DFT results

HSE12s predicts that CsOS2V2 (space group No. 123) has a largest on-site spin moment of 1.916 μB.
DFT-PBEsol predicts that the HfMnO4(010) surface (space group No. 13) (5.1 Å thick film) (remark: not the ground state) has a largest on-site spin moment of 2.343 μB.
hybrid DFT (HSE06) predicts that the Fe2Se2Tl(100) surface (space group No. 139) (3.6 Å thick film) has a largest on-site spin moment of 3.211 μB.
mTASK predicts that the O7Sc2V2(010) surface (space group No. 12) (13.3 Å thick film) has a largest on-site spin moment of 1.181 μB.
DFT (r2SCAN) gives a freestanding sheet of HfS6VZr a largest on-site spin moment of 1.160 μB.
BEEF-vdW gives the Cs4O4Ru(001) surface (space group No. 87) (8.8 Å thick film) (remark: not the ground state) a largest on-site spin moment of 1.327 μB.
DFT-PBEsol gives Br6Li2Re (space group No. 162) (remark: not the ground state) a largest on-site spin moment of 2.531 μB.
DFT-PBEsol predicts that FO4PV (space group No. 2) has a largest on-site spin moment of 0.898 μB.
vdW-DF gives FH4MnO5P (space group No. 2) a largest on-site spin moment of 4.569 μB.
DFT (r2SCAN) predicts that the (100) surface of BaEr2NiO5 (space group Immm) (3.7 Å film) has a largest on-site spin moment of 2.938 μB.
DFT-PBEsol predicts that the Co5Ga4Mg(101) surface (space group No. 123) (11.2 Å thick film) has a largest on-site spin moment of 1.586 μB.
r2SCAN+rVV10 predicts that a P-for-O substitution (4-fold site) in 6H-Ba4O9Ta2 (space group No. 176) (substitution level 1/18) (remark: doubtful: differences from other cells or methods may come from unequal k-meshes, smearings or other settings) has a largest on-site spin moment of 0.502 μB.
DFT (r2SCAN) predicts that Cs4Fe2O5 (space group No. 15) (remark: not the ground state) has a largest on-site spin moment of 3.728 μB.
DFT (r2SCAN) predicts that the AsFeSe(110) surface (space group No. 14) (11.8 Å thick film) (remark: doubtful) has a largest on-site spin moment of 2.759 μB.
vdW-DF-C09 predicts that CuF4Sr (space group No. 140) has a largest on-site spin moment of 0.000 μB.
DFT (r2SCAN) gives K4O5Rh (space group No. 79) a largest on-site spin moment of 1.257 μB.